Task: estimate the r²SCAN result for the complex formed by substitutional Ca on the Al site and substitutional C on the Al site in alpha-alumina in R-3c, #167 (charge 0, C1 symmetry, local vibrational mode: the 3rd highest of 3, mostly of atoms other than the defect's C) (remark: its lab check passed, but had no case like this).
Answer: harmonic isotopic shift Δν relative to ¹²C on ¹³C labeling of the defect's C atom -2.8 cm^-1

Task: estimate the r²SCAN result for the complex formed by interstitial N and substitutional Sb in Si (silicon) (charge +1, Cs symmetry, local vibrational mode: the highest of 2).
Answer: harmonic ¹⁴N → ¹⁵N isotope shift for the defect N atom -23.2 cm^-1

Task: estimate the r²SCAN result for the complex formed by interstitial H and substitutional Mg on the Zn site in ZnO (zinc oxide) (charge +1, Cs symmetry, local vibrational mode: the 7th highest of 7 found about its light atoms, in a phonon gap) (remark: its lab check passed, but had no case like this).
Answer: ²⁴Mg → ²⁶Mg isotope shift of the harmonic frequency (defect Mg atom substituted) -4.0 cm^-1

Task: estimate the r²SCAN result for the complex formed by substitutional P on the Si site and substitutional C on the Si site in β-silicon nitride (charge -3, C1 symmetry, local vibrational mode: the 4th highest of 5 found about its light atoms, in a phonon gap) (remark: its lab check passed, but had no case like this; the defect has a further local mode, which wasn't calculated; further local modes may be missing; may lie within the host's longitudinal optical band).
Answer: harmonic isotopic shift Δν relative to ¹²C on ¹³C labeling of the defect's C atom -3.2 cm^-1 and isotopic shift in harmonic frequency on replacing ¹⁴N with ¹⁵N at a site 1.54 Å from the defect's C -6.5 cm^-1

Q: What does r²SCAN give for the complex formed by substitutional F on the C site and substitutional B on the Si site in 4H-silicon carbide (4H polytype, charge +2, Cs symmetry, local vibrational mode: the 2nd highest of 2, mostly of atoms other than the defect's B and F, in a phonon gap) (remark: its lab check passed, but had no case like this)?
A: The harmonic vibrational frequency shift on substituting ¹⁰B for the defect's ¹¹B is 0.8 cm^-1.

Task: estimate the r²SCAN result for the complex formed by interstitial H and interstitial H in zircon-type hafnium silicate (charge -2, C2 symmetry, local vibrational mode: the 2nd highest of 4, shared by the defect's H and H).
Answer: harmonic isotopic wavenumber shift for H → D substitution at both H sites of the defect -567.3 cm^-1 and harmonic H/D frequency ratio with both H atoms of the defect replaced by D 1.390

Q: What does r²SCAN give for Sn on Hf's site next to interstitial N in monoclinic HfO2 in P21/c (charge +3, C1 symmetry, local vibrational mode: the 2nd highest of 2) (remark: its lab check passed, but had no case like this; the structure may be metastable in r2SCAN; may lie within the host's longitudinal optical band)?
A: The harmonic ¹⁴N → ¹⁵N isotope shift for the defect N atom is -14.9 cm^-1 and the harmonic wavenumber shift Δν for ¹⁸O-for-¹⁶O substitution at one oxygen atom 1.39 Å from the defect's nitrogen is -9.0 cm^-1.

Q: What does r²SCAN give for the complex formed by interstitial O and interstitial H in HfZrO4 (HZO) in Pc, #7 (polar orthorhombic phase, Hf and Zr in alternate (001) planes, charge +1, at a 3-fold site of O, C1 symmetry, local vibrational mode: the 3rd highest of 4, a bend or wag of H across its bond to O)?
A: The harmonic wavenumber shift Δν for ¹⁸O-for-¹⁶O substitution at one oxygen atom 0.97 Å from the defect's hydrogen is -3.1 cm^-1.

Task: estimate the r²SCAN result for the complex formed by interstitial H and substitutional B on the Ga site in GaN (gallium nitride) (charge +1, Cs symmetry, local vibrational mode: the 4th highest of 13, a bend or wag of H across its bond to N).
Answer: harmonic vibrational frequency shift on substituting ¹⁰B for the defect's ¹¹B 2.8 cm^-1

Q: What does r²SCAN give for interstitial H in cubic yttrium oxide in Ia-3, #206 (charge +1, C1 symmetry, local vibrational mode: the 3rd highest of 3, a bend or wag of H across its bond to O)?
A: The harmonic wavenumber shift Δν for ¹⁸O-for-¹⁶O substitution at one oxygen atom 0.99 Å from the defect's hydrogen is -1.4 cm^-1.

Q: What does r²SCAN give for the complex formed by interstitial Na and substitutional N on the O site in quartz (silica) in P3221, #154 (charge +1, C1 symmetry, local vibrational mode: the highest of 2, an asymmetric Si-N-Si stretch, in a phonon gap) (remark: its lab check passed, but had no case like this)?
A: The harmonic ¹⁴N → ¹⁵N isotope shift for the defect N atom is -6.8 cm^-1 and the Δω_harm (¹⁶O → ¹⁸O at a nearby O site) is -8.8 cm^-1.

Task: estimate the r²SCAN result for the complex formed by interstitial H and substitutional Si in Ge (germanium) (at the measured lattice, charge -1, C3v symmetry, local vibrational mode: the 2nd highest of 3, a bend or wag of H across its bond to Si, 2-fold degenerate) (remark: the cell may be too small).
Answer: deuterium isotopic shift Δν in the harmonic approximation (D substituted for the defect H) -234.3 cm^-1 and harmonic isotopic frequency ratio ω_H/ω_D (D substituted for the H atom of the defect) 1.401